Simulation summary

Formula	Symmetry	Method	Remark	Excess enthalpy over a mechanical mixture of I4/mmm Zr₅IrGa₂ and I4/mmm V₅IrGa₂ [meV atom⁻¹]
intermetallic Zr₄VIrGa₂	I4/mmm	r2SCAN+rVV10	doubtful: it includes the strain energy of another functional's geometry	-65.05